Computed values

Ag₃Au₈ (C2/m) | DFT-r2SCAN | volume 17.4 Å³/atom